HSE06 on r2SCAN+rVV10 geometries predicts that P42/nmc-phase Hf0.5Zr0.5O2 with 12.5% Al and 6.25% Ti cation substitution, compensated by vacancies on 3.12% of the O sites (0 GPa, Hf13Zr13Al4Ti2O62 quasirandom supercell, single configuration) (remark: not checked against measurements; a more distorted form of the stress-free polar phase is lower) has a ΔE_HOMO relative to the polar Pca2_1 phase, aligned at the anions of -0.11 eV and a CBM relative to the polar Pca21 phase's CBM, anion-aligned of 0.17 eV.

HSE06 on r2SCAN+rVV10 geometries gives P42/nmc-phase ZrO2 with 12.5% La and 6.25% Ti cation substitution, compensated by vacancies on 3.12% of the O sites (0 GPa, Zr26La4Ti2O62 quasirandom supercell, single configuration) (remark: not checked against measurements; the polar phase is strongly distorted; the tetragonal cell is distorted, and is tetragonal only on average) a ΔE_HOMO relative to the polar Pca2_1 phase, aligned at the anions of -0.02 eV and a CBM relative to the polar Pca21 phase's CBM, anion-aligned of 0.44 eV.

HSE06 on r2SCAN+rVV10 geometries gives HfO2 with the monoclinic P21/c structure and dual cation substitution by Lu (6.25%) and Ta (6.25%) (0 GPa, Hf28Lu2Ta2O64 quasirandom supercell, single configuration) (remark: not checked against measurements) a ΔE_HOMO relative to the polar Pca2_1 phase, aligned at the anions of 0.03 eV and a CBM relative to the polar Pca21 phase's CBM, anion-aligned of -0.12 eV.

HSE06 on r2SCAN+rVV10 geometries predicts that tetragonal (P42/nmc) ZrO2 with Mg on 9.38% of the cation sites and compensating vacancies on 4.69% of the O sites (stress-free, one quasi-random Zr29Mg3O61 cell) (remark: not checked against measurements; a more distorted form of the stress-free polar phase is lower) has a ΔE_HOMO relative to the polar Pca2_1 phase, aligned at the anions of -0.23 eV and a CBM relative to the polar Pca21 phase's CBM, anion-aligned of 0.28 eV.

HSE06 on r2SCAN+rVV10 geometries gives Ta/N co-substituted tetragonal Hf0.5Zr0.5O2 of space group P42/nmc, with Ta on 3.12% of cation sites and N on 1.56% of anion sites (0 GPa, Zr16Hf15TaO63N quasirandom supercell, single configuration) (remark: not checked against measurements) a ΔE_HOMO relative to the polar Pca2_1 phase, aligned at the anions of -0.07 eV and a CBM relative to the polar Pca21 phase's CBM, anion-aligned of 0.20 eV.

HSE06 on r2SCAN+rVV10 geometries gives P42/nmc-phase Hf0.5Zr0.5O2 with 12.5% Gd and 6.25% Ti cation substitution, compensated by vacancies on 3.12% of the O sites (0 GPa, Hf13Zr13Gd4Ti2O62 quasirandom supercell, single configuration) (remark: not checked against measurements; the polar phase is strongly distorted; the tetragonal cell is distorted, and is tetragonal only on average; 4f levels left out) a ΔE_HOMO relative to the polar Pca2_1 phase, aligned at the anions of -0.10 eV and a CBM relative to the polar Pca21 phase's CBM, anion-aligned of 0.38 eV.

HSE06 on r2SCAN+rVV10 geometries predicts that tetragonal (P42/nmc) ZrO2 doped with 25 at.% Sn (cation basis) (0 GPa, Zr24Sn8O64 quasirandom supercell, single configuration) (remark: not checked against measurements; the tetragonal cell is distorted, and is tetragonal only on average) has a ΔE_HOMO relative to the polar Pca2_1 phase, aligned at the anions of -0.02 eV and a CBM relative to the polar Pca21 phase's CBM, anion-aligned of 0.08 eV.

HSE06 on r2SCAN+rVV10 geometries gives monoclinic (P21/c) HfO2 with Sr on 3.12% of the cation sites and compensating vacancies on 1.56% of the O sites (stress-free, one quasi-random Hf31SrO63 cell) (remark: not checked against measurements) a ΔE_HOMO relative to the polar Pca2_1 phase, aligned at the anions of 0.05 eV and a CBM relative to the polar Pca21 phase's CBM, anion-aligned of 0.16 eV.